{"compound": "orthorhombic NiRu3P2", "space_group": "#26", "method": "r2SCAN", "bare conduction-electron plasma energy Ep [eV]": 2.48, "minimum unscreened plasma energy over polarizations [eV]": 2.17, "opaque-surface solar absorptance α_sol [%]": 43, "daylight transmittance of a 10 nm film [%]": 20, "width of the hyperbolic frequency range [eV]": 0.00, "mean imaginary part of the interband dielectric function from 800 to 2500 nm": 44}
{"compound": "trigonal HfZr3Ge2C2", "space_group": "#156", "method": "r2SCAN", "bare conduction-electron plasma energy Ep [eV]": 4.54, "minimum unscreened plasma energy over polarizations [eV]": 3.57, "energy of the lowest-lying plasmon [eV]": 18.95, "opaque-surface solar absorptance α_sol [%]": 46, "daylight transmittance of a 10 nm film [%]": 23, "width of the hyperbolic frequency range [eV]": 0.00}
{"compound": "tetragonal Ni7AlSb2As2", "space_group": "#139", "method": "r2SCAN", "bare conduction-electron plasma energy Ep [eV]": 4.30, "minimum unscreened plasma energy over polarizations [eV]": 1.99, "energy of the lowest-lying plasmon [eV]": 18.30, "plasmonic quality factor −ε1/ε2 at 633 nm": 0.45, "opaque-surface solar absorptance α_sol [%]": 34, "daylight transmittance of a 10 nm film [%]": 23}
{"compound": "rhombohedral Mg2Co3Ni", "space_group": "#166", "method": "r2SCAN", "bare conduction-electron plasma energy Ep [eV]": 5.89, "minimum unscreened plasma energy over polarizations [eV]": 5.42, "energy of the lowest-lying plasmon [eV]": 12.43, "plasmonic quality factor −ε1/ε2 at 633 nm": 0.68, "opaque-surface solar absorptance α_sol [%]": 30, "daylight transmittance of a 10 nm film [%]": 27}